r2SCAN gives EuCuP (P63/mmc) a states at the Fermi level per eV per atom of its element (Eu 5d) of 0.24, a states at the Fermi level per eV per atom of its element (Eu 4f) of 0.84, a states at the Fermi level per eV per atom of its element (Cu 3d) of 0.041 and a states at the Fermi level per eV per atom of its element (P 3p) of 0.099. r2SCAN predicts that Ca3InSn3 (C2/m, no. 12) has a states at the Fermi level per eV per atom of its element (Ca 3d) of 0.35, a states at the Fermi level per eV per atom of its element (In 5s) of 0.12, a states at the Fermi level per eV per atom of its element (In 5p) of 0.28, a states at the Fermi level per eV per atom of its element (Sn 5s) of 0.036 and a states at the Fermi level per eV per atom of its element (Sn 5p) of 0.32. r2SCAN predicts that Y3Sc2 (C2/c, no. 15) has a states at the Fermi level per eV per atom of its element (Y 4d) of 0.81 and a states at the Fermi level per eV per atom of its element (Sc 3d) of 0.87. r2SCAN+rVV10 gives La3BiAs (Pnma, no. 62) a states at the Fermi level per eV per atom of its element (La 5d) of 0.68, a states at the Fermi level per eV per atom of its element (La 4f) of 0.069, a states at the Fermi level per eV per atom of its element (Bi 6s) of 0.005, a states at the Fermi level per eV per atom of its element (Bi 6p) of 0.056, a states at the Fermi level per eV per atom of its element (As 4s) of 0.009 and a states at the Fermi level per eV per atom of its element (As 4p) of 0.059. r2SCAN predicts that Co6Ni5Ir (Cmmm, no. 65) has a states at the Fermi level per eV per atom of its element (Co 3d) of 0.83, a states at the Fermi level per eV per atom of its element (Ni 3d) of 0.56 and a states at the Fermi level per eV per atom of its element (Ir 5d) of 0.51. r2SCAN gives CaPdSn (Pnma, no. 62) a states at the Fermi level per eV per atom of its element (Ca 3d) of 0.27, a states at the Fermi level per eV per atom of its element (Pd 4d) of 0.17, a states at the Fermi level per eV per atom of its element (Sn 5s) of 0.034 and a states at the Fermi level per eV per atom of its element (Sn 5p) of 0.53. r2SCAN predicts that Na2Mn2TaSe6 (C2/m, no. 12) has a states at the Fermi level per eV per atom of its element (Mn 3d) of 0.20, a states at the Fermi level per eV per atom of its element (Ta 5d) of 0.14 and a states at the Fermi level per eV per atom of its element (Se 4p) of 0.17. r2SCAN gives Mg2CoIn3 (P63/mmc) a states at the Fermi level per eV per atom of its element (Co 3d) of 0.98, a states at the Fermi level per eV per atom of its element (In 5s) of 0.050 and a states at the Fermi level per eV per atom of its element (In 5p) of 0.29. r2SCAN predicts that SrCo2Sn8 (Cccm, no. 66) has a states at the Fermi level per eV per atom of its element (Sr 4d) of 0.32, a states at the Fermi level per eV per atom of its element (Co 3d) of 0.75, a states at the Fermi level per eV per atom of its element (Sn 5s) of 0.069 and a states at the Fermi level per eV per atom of its element (Sn 5p) of 0.30. r2SCAN predicts that CoNi2Ga6 (P-3m1) has a states at the Fermi level per eV per atom of its element (Co 3d) of 1.12, a states at the Fermi level per eV per atom of its element (Ni 3d) of 0.40, a states at the Fermi level per eV per atom of its element (Ga 4s) of 0.048 and a states at the Fermi level per eV per atom of its element (Ga 4p) of 0.30. r2SCAN predicts that IrCuZnGa (F-43m) has a states at the Fermi level per eV per atom of its element (Ir 5d) of 0.64, a states at the Fermi level per eV per atom of its element (Cu 3d) of 0.12, a states at the Fermi level per eV per atom of its element (Zn 3d) of 0.013, a states at the Fermi level per eV per atom of its element (Ga 4s) of 0.054 and a states at the Fermi level per eV per atom of its element (Ga 4p) of 0.38. r2SCAN predicts that HfRhPdGa (I-4m2) has a states at the Fermi level per eV per atom of its element (Hf 5d) of 0.18, a states at the Fermi level per eV per atom of its element (Rh 4d) of 0.11, a states at the Fermi level per eV per atom of its element (Pd 4d) of 0.070, a states at the Fermi level per eV per atom of its element (Ga 4s) of 0.003 and a states at the Fermi level per eV per atom of its element (Ga 4p) of 0.14. r2SCAN predicts that LiPt (P-6m2, no. 187) has a states at the Fermi level per eV per atom of its element (Pt 5d) of 0.36. r2SCAN gives Sr3Cu11 (Immm) a states at the Fermi level per eV per atom of its element (Sr 4d) of 0.44 and a states at the Fermi level per eV per atom of its element (Cu 3d) of 0.079. r2SCAN predicts that MnIrZnGa (F-43m) has a states at the Fermi level per eV per atom of its element (Mn 3d) of 0.33, a states at the Fermi level per eV per atom of its element (Ir 5d) of 0.41, a states at the Fermi level per eV per atom of its element (Zn 3d) of 0.009, a states at the Fermi level per eV per atom of its element (Ga 4s) of 0.037 and a states at the Fermi level per eV per atom of its element (Ga 4p) of 0.23. r2SCAN gives BaRh6Ge3Si (P-6m2, no. 187) a states at the Fermi level per eV per atom of its element (Ba 5d) of 0.25, a states at the Fermi level per eV per atom of its element (Rh 4d) of 0.51, a states at the Fermi level per eV per atom of its element (Ge 4s) of 0.042, a states at the Fermi level per eV per atom of its element (Ge 4p) of 0.15 and a states at the Fermi level per eV per atom of its element (Si 3p) of 0.11. r2SCAN predicts that BaCa2Mg (I4/mmm) has a states at the Fermi level per eV per atom of its element (Ba 5d) of 1.72 and a states at the Fermi level per eV per atom of its element (Ca 3d) of 0.66. r2SCAN gives BaAuAl2 (R3m, no. 160) a states at the Fermi level per eV per atom of its element (Ba 5d) of 0.85, a states at the Fermi level per eV per atom of its element (Au 5d) of 0.098 and a states at the Fermi level per eV per atom of its element (Al 3p) of 0.57. r2SCAN gives Mn6NiRh5 (Immm) a states at the Fermi level per eV per atom of its element (Mn 3d) of 0.41, a states at the Fermi level per eV per atom of its element (Ni 3d) of 0.14 and a states at the Fermi level per eV per atom of its element (Rh 4d) of 0.67. r2SCAN gives Sr4PdAg (C2/c, no. 15) a states at the Fermi level per eV per atom of its element (Sr 4d) of 0.57, a states at the Fermi level per eV per atom of its element (Pd 4d) of 0.073 and a states at the Fermi level per eV per atom of its element (Ag 4d) of 0.023. r2SCAN+rVV10 predicts that La4RhPtTe2 (P2/m) has a states at the Fermi level per eV per atom of its element (La 5d) of 0.94, a states at the Fermi level per eV per atom of its element (La 4f) of 0.098, a states at the Fermi level per eV per atom of its element (Rh 4d) of 0.12, a states at the Fermi level per eV per atom of its element (Pt 5d) of 0.062, a states at the Fermi level per eV per atom of its element (Te 5s) of 0.012 and a states at the Fermi level per eV per atom of its element (Te 5p) of 0.22. r2SCAN predicts that NbC (P63/mmc, no. 194) has a states at the Fermi level per eV per atom of its element (Nb 4d) of 0.55 and a states at the Fermi level per eV per atom of its element (C 2p) of 0.17. r2SCAN predicts that Ti2Pd2Cu2InGa (P-4m2, no. 115) has a states at the Fermi level per eV per atom of its element (Ga 4p) of 0.27. r2SCAN predicts that ScRh3Ga2 (Cmmm, no. 65) has a states at the Fermi level per eV per atom of its element (Sc 3d) of 0.21, a states at the Fermi level per eV per atom of its element (Rh 4d) of 0.37, a states at the Fermi level per eV per atom of its element (Ga 4s) of 0.019 and a states at the Fermi level per eV per atom of its element (Ga 4p) of 0.18.